Simulation summary

Crystal & Symmetry & System & Functional & Remark & Result \\
\hline
amorphous form of InGaZnO4 & - & H atom (neighbours Zn at 1.72 Å (which has 3 O), Zn at 1.81 Å (4 O); nearest O at 2.46 and 2.49 Å; H at 2.21 Å) with the most spin in its sphere at an O vacancy holding two H (charge +1; as two H on metals; the missing O was bonded to 1 Ga and 3 Zn; nearest metals Zn at 1.8 Å, Zn at 1.9 Å, Zn at 2.6 Å, Ga at 3.1 Å and In at 3.4 Å) & DFT-r2SCAN & a learned potential made the glass; the structure isn't a minimum in HSE06; this form is never the stable one in HSE06 & Fermi contact term of the ¹H hyperfine interaction 717 MHz; principal hyperfine parameter A_ii of ¹H (smallest in magnitude) 716 MHz; ¹H hyperfine coupling tensor principal component (intermediate in magnitude) 718 MHz; ¹H hyperfine interaction along the principal axis of strongest coupling 718 MHz \\
Ta_Ti at the 180° domain wall parallel to (100) in the tetragonal phase of PbTiO3 & - & with a and b clamped to SrTiO3, charge +1, defect at (0.5, 0.5, 0.5) of the non-polar parent's cell, one defect per 65 Å² of wall & r2SCAN+rVV10 & not checked against measurements; uncorrected for its images' field, which can attract the wall & binding energy between defect and domain wall, E_b > 0 for attraction 0.044 eV; absolute energy difference between the two domains 0.000 eV \\
one V atom on free-standing monolayer InSe with one Se vacancy in the upper face & - & where it lands from below & r2SCAN+rVV10 & this method missed its lab check & out-of-plane position relative to the sheet centre plane -3.06 angstrom \\
clean GaN(10-10) surface under +3.0% in-plane strain & - & reaction Ga(CH3)3(g) → Ga(CH3)2* + CH3* (dissociative adsorption; Ga(CH3)2 goes to the N atom and CH3 to the Ga atom) at two bonded surface atoms (bare Ga and bare N), 1.40 nm² cell & r2SCAN+rVV10 & - & ZPE correction to the adsorption energy of the unreacted adsorbed state 0.02 eV; zero-point vibrational energy (ZPVE) correction to the reaction energy of the product relative to the separated reactants 0.06 eV \\
zinc-blende phase of Al0.75Sc0.25N in which calcium substitution for 12.5% of the cations is compensated by vacancies on 4.17% of the nitrogen sublattice & - & stress-free, one quasi-random Al30Sc12Ca6N46 cell & r2SCAN+rVV10 & not checked against measurements & lattice constant a 4.584 angstrom \\
one molybdenum atom incorporated on the rhodium sublattice of RhAl at 0.2 Å below the Al/Rh-terminated (110) face & - & - & rev-vdW-DF2 & - & h_Mo above the clean-surface top atomic plane 0.04 angstrom; displacement Δr of Mo from its nominal lattice site 0.23 angstrom; minimum Mo–Al interatomic distance 2.64 angstrom; minimum Mo–Rh interatomic distance 2.95 angstrom; Mo Bader charge -0.91 e; maximum host-atom displacement 0.07 angstrom \\
Si(100)-2×1 saturated with coadsorbed NH2 and H (one pair per dimer, all NH2 on one side of the row) & - & reaction N-H* + GaMe3 → N-GaMe2* + CH4 (first ligand exchange), 1.18 nm² cell & HSE06-D3(BJ)//r2SCAN+rVV10 & its k-points omit Γ, so the gap may be too wide & calculated thin-slab band gap including surface states before the reaction 1.96 eV; energy of the slab's highest occupied state with respect to vacuum prior to reaction -4.82 eV; slab ε_LUMO referenced to the vacuum level (before reaction) -2.85 eV; calculated thin-slab E_g at the TS including surface states 1.94 eV; calculated final-state band gap E_g of the thin slab (with surface states, without any gas-phase product) 1.91 eV; slab HOMO energy vs. vacuum after reaction (any gas-phase product removed) -5.07 eV \\
a single Ru adatom on Cu(111) with Zn in a quarter of its top layer & - & - & DFT-PBEsol & not checked against measurements; the added element's arrangement is assumed & hopping barrier along the easiest diffusion direction 0.189 eV \\
bare Ru(0001) substrate & - & ordered monolayer of the phosphonic acid C11H25O3P (R-PO(OH)2 → RPO3H* + ½ H2, R = undecyl), 3.97 molecules per nm², 1 per cell & optB88-vdW on rev-vdW-DF2 geometries & this kind of calculation missed its lab check; such changes were mostly too negative; noisy by about 0.05 eV & change in work function after coating (Δφ) -2.46 eV \\
gaseous RhI3 & - & - & PBE0-D3(BJ) & - & molecular dipole moment 1.09 D; HOMO energy, E_HOMO -7.19 eV; calculated ΔE_HOMO-LUMO 2.91 eV; ZPVE 5.4 kJ/mol; standard absolute molar entropy, 298 K 381 J/(mol K); harmonic frequency of the strongest IR band 256 cm⁻¹ \\
gaseous Zr(vinyl)Cl3 & - & name: trichloro(vinyl)zirconium & ωB97M-V//ωB97X-D3(BJ) & - & weight of Zr-centered 4d orbitals in the relaxed anion's excess-electron orbital 70 %; weight of C-centered 2p orbitals in the relaxed anion's excess-electron orbital 11 %; weight of Cl-centered 3p orbitals in the relaxed anion's excess-electron orbital 10 %; share of the attached electron's orbital in the relaxed anion not accounted for by the isolated atoms' occupied shells 7 %; √⟨r²⟩ of the excess-electron orbital at the anion's equilibrium structure 1.8 angstrom \\
cubic aluminum & Fm-3m, no. 225 & A-type step on the (111) surface, unreconstructed, one layer high, from the vicinal (335) surface with terraces 9.0 Å wide & LDA on rescaled PBEsol geometries & the same calculation in r2SCAN+rVV10 missed its lab check; not converged with the slab's thickness or the k-mesh & step formation energy E_step per unit cell along the step 253 meV; step energy per unit length 89.8 meV/Å \\
gaseous SnCl3Br & - & name: bromotrichlorotin & ωB97X-D3(BJ) & - & tin–chlorine distance (centre to ligand) 2.279 angstrom; internuclear separation R(Sn–Br) 2.413 angstrom; Br-Sn-Cl bond angle 110 °; Cl–Sn–Cl angle 109 ° \\
4H-SiC (000-1) surface with the remaining sites H-covered & - & reaction SiHCl3(g) → SiCl3* + H* (dissociative adsorption) at two neighbouring top atoms (bare C and bare C), 0.98 nm² cell & r2SCAN+rVV10 & - & d(Si-C) of the new bond, product 1.85 angstrom; d(H-C) of the new bond, product 1.10 angstrom \\
a-Si3N4 with 4.3 NH2/nm² and 4.3 NH/nm² & - & reaction N-H* + MoO2Cl2 → N-MoO2Cl* + HCl at a full inhibitor layer of hexafluoroacetylacetone (enol) (bound by Hhfac + NH2* → C5HO2F6* + NH3; 1.7 per nm²), 1.16 nm² cell & rev-vdW-DF2//r2SCAN+rVV10 & not checked against measurements; its edge-sharing tetrahedra may be unusually reactive; one patch of a glass that a learned potential made; the slab has a lower form & transition-state level, with the zero of energy at the separated reactants 0.75 eV; activation barrier relative to the adsorbed state 1.09 eV; final-state energy with products adsorbed, relative to reactants at infinite separation 0.43 eV; energy of the separated products relative to the separated reactants 0.58 eV \\
Ti(CH3C(CH2)CH3)Cl3 adsorbed on the Al-terminated Al3Ti(110) surface & - & - & rev-vdW-DF2 & - & longest Ti–Cl bond in the adsorbed species 2.50 angstrom \\
monoclinic zirconia & P2_1/c, no. 14 & O-site vacancy, charge -1, spin 1/2, on the O site with 4 Zr at a mean 2.21 Å, about C1 symmetry, nucleus: Zr with 6 O at 2.11 to 2.22 Å, 3.31 Å from the atom with the most spin & DFT-HSE06 & - & Voronoi spin population of the atom 0.187 electrons; N_s↑ − N_s↓ in the atom's PAW sphere 0.013 electrons; p-orbital spin population in the atom's PAW sphere 0.001 electrons; integrated d spin density inside the atomic PAW sphere 0.113 electrons; f-orbital spin population in the atom's PAW sphere 0.001 electrons \\
a single Mo adatom on two layers of pseudomorphic Ir on Rh(111) & - & - & DFT-PBEsol & the same calculation in r2SCAN+rVV10 missed its lab check on metal adatoms; the added element's arrangement is assumed & adsorption energy relative to the free atom (negative = bound) -5.912 eV \\
F-containing amorphous HfO2 (restructured, HF uptake of 0.8 molecules nm⁻²) & - & 1.20 nm² cell & HSE06//r2SCAN+rVV10 & one patch of a glass that a learned potential made & vacuum level shift relative to the unmodified surface, referenced to the electrostatic potential deep in the slab -0.26 eV \\
Ti-doped Pbcn Hf0.5Zr0.5O2 (6.25 cat.% Ti) & - & clamped to the polar phase's (001) plane at -3% biaxial strain, in its own lowest orientation, one quasi-random Hf15Zr15Ti2O64 cell & HSE06 on r2SCAN+rVV10 geometries & not checked against measurements & total energy relative to the ferroelectric orthorhombic (Pca2_1) film -76.9 meV per formula unit \\
cubic Al1 Au2 Sc1 & Fm-3m, no. 225 & r2SCAN structure & LAK + Boltzmann transport with a constant mean free path & not checked against measurements & [ρ(B) − ρ(0)]/ρ(0) (orbital, B ⊥ J, mean of three axes, Bλ = 100 T nm) 1.3 %; [ρ(B) − ρ(0)]/ρ(0) (orbital, B ⊥ J, mean of three axes, Bλ = 1000 T nm) 40 %; longitudinal orbital MR (three-axis average, field × mean free path = 100 T nm) 0.89 %; longitudinal orbital MR (three-axis average, field × mean free path = 1000 T nm) 11 % \\
isolated slab with 6 metal-atom layers built from bulk P21/c HfO2 in the (001) orientation & - & 2×1 cell, bare, doped with 1 Ti for Hf per 53 Å² cell, dopants in the second cation layer & one-shot HSE06 on r2SCAN+rVV10 orbitals and geometries & not checked against measurements & solution energy E_sol referenced to rutile-phase TiO2 and monoclinic HfO2 0.158 eV per Ti \\
Cu2O & Pn-3m & Li on Cu's site, with the pure elements as reservoirs & rev-vdW-DF2 with HSE06 band edges & not checked against measurements & energy of defect formation with the Fermi level at the gap centre -2.16 eV; favored charge state for the Fermi level at the gap center 0.00 e \\
gaseous SnH2Cl⁺ & - & singlet, cation of: chlorodihydridotin & ωB97X-D3(BJ) & - & harmonic wave number ν̃ of vibration 1 of 6 in order of increasing energy 458 cm⁻¹; harmonic wave number ν̃ of vibration 2 of 6 in order of increasing energy 459 cm⁻¹; harmonic wave number ν̃ of vibration 3 of 6 in order of increasing energy 576 cm⁻¹; harmonic wave number ν̃ of vibration 4 of 6 in order of increasing energy 656 cm⁻¹; harmonic wave number ν̃ of vibration 5 of 6 in order of increasing energy 2067 cm⁻¹; harmonic wave number ν̃ of vibration 6 of 6 in order of increasing energy 2106 cm⁻¹ \\